FeCoO$_{4}$, two-dimensional crystal, in-plane strain: +1%, biaxial; MACE-MPA-0 (machine-learned potential); E$_{strain}$: 1.700 meV per atom; mean in-plane 2D stress (positive = tensile): 1.095 N/m
alpha-WC, -4.5% (0001) biaxial strain; PET-OMat-S (machine-learned potential); E$_{strain}$: 122.5 meV per atom; average in-plane stress (σ$_{xx}$ + σ$_{yy}$)/2 (tensile > 0): -44.23 GPa
beta-SnSe (space group Cmcm), +1.6% strain applied along the [001] axis; rev-vdW-DF2; E$_{strain}$: 1.114 meV per atom; uniaxial stress (+ tensile, − compressive): 0.852 GPa
TaNb$_{3}$As$_{2}$P$_{2}$ (space group Cm), +2.25% equibiaxial strain in (010), other strain components zero; GGA-PBEsol; E$_{strain}$: 19.68 meV per atom; average in-plane stress (σ$_{xx}$ + σ$_{yy}$)/2 (tensile > 0): 8.509 GPa
ordered Hf$_{0.5}$Zr$_{0.5}$O$_{2}$ (space group I4$_{1}$/a), +1.6% [001] uniaxial strain, lateral dimensions fixed; PET-MAD-S 1.6 (machine-learned potential); E$_{strain}$: 2.742 meV per atom; uniaxial stress (+ tensile, − compressive): 4.647 GPa
ordered Cd$_{0.5}$Zn$_{0.5}$Te (space group P3m1), +0.75% (0001) biaxial strain; bond-order (force field); E$_{strain}$: 1.073 meV per atom; average in-plane stress (σ$_{xx}$ + σ$_{yy}$)/2 (tensile > 0): 0.689 GPa
TiRuO3 (space group R3c), -1% biaxial strain in the (0001) plane; MACE-MPA-0 (machine-learned potential); E$_{strain}$: 1.162 meV per atom; average in-plane stress (σ$_{xx}$ + σ$_{yy}$)/2 (tensile > 0): -1.748 GPa
8H-ZnS, -4.5% (0001) biaxial strain; PBEsol+D3(BJ); E$_{strain}$: 42.53 meV per atom; average in-plane stress (σ$_{xx}$ + σ$_{yy}$)/2 (tensile > 0): -8.120 GPa
TiSiC$_{2}$ (space group P3m1), +1% [0001] uniaxial strain, lateral dimensions fixed; GGA-PBEsol; E$_{strain}$: 0.657 meV per atom; uniaxial stress (+ tensile, − compressive): 1.957 GPa
alpha-quartz SiO$_{2}$, +3% strain applied along the [1$\bar{1}$00] axis; Tersoff (force field); E$_{strain}$: 3.109 meV per atom; uniaxial stress (+ tensile, − compressive): 2.503 GPa
HfTaC$_{2}$ (space group Pm), [001]–[010] shear strain: +4.5%; PET-MAD-S 1.6 (machine-learned potential); E$_{strain}$: 14.68 meV per atom; shear stress component: 9.028 GPa
BaSr$_{2}$Sn$_{3}$O$_{9}$ (space group P4/mmm), +1.6% strain applied along the [110] axis; r2SCAN meta-GGA; E$_{strain}$: 2.507 meV per atom; uniaxial stress (+ tensile, − compressive): 3.903 GPa
Bi$_{2}$Te (space group P$\bar{3}$m1), +1.5% (0001) biaxial strain; SevenNet-l3i5 (machine-learned potential); E$_{strain}$: 2.357 meV per atom; average in-plane stress (σ$_{xx}$ + σ$_{yy}$)/2 (tensile > 0): 0.694 GPa
ordered W$_{0.5}$Mo$_{0.5}$Te$_{2}$ (space group P$\bar{3}$m1), +1% strain applied along the [0001] axis; rev-vdW-DF2; E$_{strain}$: 0.272 meV per atom; uniaxial stress (+ tensile, − compressive): 0.414 GPa
Li$_{2}$Ca$_{4}$ZnCd (space group R$\bar{3}$m), +3% equibiaxial strain in (0001), other strain components zero; PET-MAD-S 1.6 (machine-learned potential); E$_{strain}$: 9.452 meV per atom; average in-plane stress (σ$_{xx}$ + σ$_{yy}$)/2 (tensile > 0): 1.703 GPa
rock-salt MgSe (space group Fm-3m), +1.5% uniaxial strain along [110]; GGA-PBE; E$_{strain}$: 1.446 meV per atom; uniaxial stress (+ tensile, − compressive): 1.462 GPa
marcasite-type OsP$_{2}$ (space group Pnnm), +2% [100] uniaxial strain, lateral dimensions fixed; r2SCAN meta-GGA; E$_{strain}$: 8.056 meV per atom; uniaxial stress (+ tensile, − compressive): 8.613 GPa
CuAu-ordered In$_{0.5}$Ga$_{0.5}$Sb, -2.4% strain applied along the [100] axis; MACE-MPA-0 (machine-learned potential); E$_{strain}$: 3.522 meV per atom; uniaxial stress (+ tensile, − compressive): -1.427 GPa
Cd$_{2}$TiGeO$_{6}$ (space group R3), +2% (0001) biaxial strain; SevenNet-0 (machine-learned potential); E$_{strain}$: 9.090 meV per atom; average in-plane stress (σ$_{xx}$ + σ$_{yy}$)/2 (tensile > 0): 5.962 GPa
TiW (space group Cmmm), +3.6% [001] uniaxial strain, lateral dimensions fixed; PET-MAD-S 1.6 (machine-learned potential); E$_{strain}$: 15.69 meV per atom; uniaxial stress (+ tensile, − compressive): 8.199 GPa
MgPbZr2S6 (space group Pmm2), +0.5% biaxial strain in the (100) plane; GGA-PBEsol; E$_{strain}$: 0.295 meV per atom; average in-plane stress (σ$_{xx}$ + σ$_{yy}$)/2 (tensile > 0): 0.353 GPa
LiBaF$_{3}$ (space group Pm$\bar{3}$m), [110]–[001] shear strain: +3%; MACE-MPA-0+D3(BJ) (machine-learned potential); E$_{strain}$: 1.807 meV per atom; shear stress component: 1.499 GPa
ordered Hf$_{0.75}$Ti$_{0.25}$W$_{2}$ (space group R3m), +1.6% strain applied along the [0001] axis; PET-OMat-S (machine-learned potential); E$_{strain}$: 3.705 meV per atom; uniaxial stress (+ tensile, − compressive): 4.129 GPa
HfSiO$_{4}$ (space group Cmmm), +2.4% (100) biaxial strain; PET-MAD-S 1.6 (machine-learned potential); E$_{strain}$: 17.89 meV per atom; average in-plane stress (σ$_{xx}$ + σ$_{yy}$)/2 (tensile > 0): 11.42 GPa